DFT results

InGaAlAs$_{3}$ (C2), neutral In antisite on the Ga site (InGa) (site 1 of 2), 36-atom cell, from the pure elements; MACE-MPA-0 (machine-learned potential); formation energy: 0.27 eV